First-principles data

the HCOOH* → CHOH* + O* step on an Ru(0001) slab with 3.1 Me-amd per nm² already adsorbed (1.59 nm² cell, Me-amd: N,N'-dimethylacetamidinate) was studied in harmonic transition-state theory on rev-vdW-DF2 (remark: this method missed its lab check on clean surfaces' barriers), where its 200 °C forward rate constant, log10(k/s⁻¹) equals 3.3, its 300 °C forward rate constant, log10(k/s⁻¹) equals 4.7, its 400 °C forward rate constant, log10(k/s⁻¹) equals 5.8 and its log10 of the probability of reaction per impinging gas molecule at 300 °C, provided the layer does not block it equals -7.7.

the surface step Mo(CH2CHCHCH2)3* + O* → Mo(CH2CHCHCH2)2(CH2CHCCH2)* + OH* on an Mo(110) slab carrying 9.1 preadsorbed O atoms per nm² (1.75 nm² cell) was studied in harmonic transition-state theory on rev-vdW-DF2 (remark: this method missed its lab check on clean surfaces' barriers; may be too fast, as any rise to the separated fragments isn't counted), where its log10 of the forward rate constant in site⁻¹ s⁻¹ at 200 °C and unit coverages equals 0.9, its log10 of the forward rate constant in site⁻¹ s⁻¹ at 300 °C and unit coverages equals 3.4 and its log10 of the forward rate constant in site⁻¹ s⁻¹ at 400 °C and unit coverages equals 5.2.

the reaction Rh(hfac)(CO)2* → Rh(CO)2* + hfac* on Rh(211) precovered with 5.6 O per nm² (1.78 nm² cell, hfac: hexafluoroacetylacetonate) was studied in harmonic transition-state theory on RPBE//rev-vdW-DF2 (remark: may be too fast, as any rise to the separated fragments isn't counted; DFT didn't follow the whole path; the reactant is unbound in this method, so this means little), where its 200 °C forward rate constant, log10(k/s⁻¹) equals 1.5, its 300 °C forward rate constant, log10(k/s⁻¹) equals 3.5 and its 400 °C forward rate constant, log10(k/s⁻¹) equals 5.0.

the CHCCHCHCCH2C + O → CCH2CCHCHCC + OH reaction with all species adsorbed on Ir(100) was studied in harmonic transition-state theory on optB88-vdW//rev-vdW-DF2 (remark: the same calculation in rev-vdW-DF2 missed its lab check on barriers), where its log10 of the forward rate constant in site⁻¹ s⁻¹ at 200 °C and unit coverages equals -1.0, its log10 of the forward rate constant in site⁻¹ s⁻¹ at 300 °C and unit coverages equals 1.5, its log10 of the forward rate constant in site⁻¹ s⁻¹ at 400 °C and unit coverages equals 3.3 and its log10(k_rev/s⁻¹) at 300 °C, per site at unit coverages equals 4.1.

the reaction Al(N(CH3)2)F* → Al(N(CH3)2)* + F* on Al-terminated NiAl(100) was studied in harmonic transition-state theory on rev-vdW-DF2 (remark: this method missed its lab check on barriers), where its 200 °C forward rate constant, log10(k/s⁻¹) equals 6.5, its 300 °C forward rate constant, log10(k/s⁻¹) equals 7.5, its 400 °C forward rate constant, log10(k/s⁻¹) equals 8.2 and its log10(k_rev/s⁻¹) at 300 °C, per site at unit coverages equals 7.6.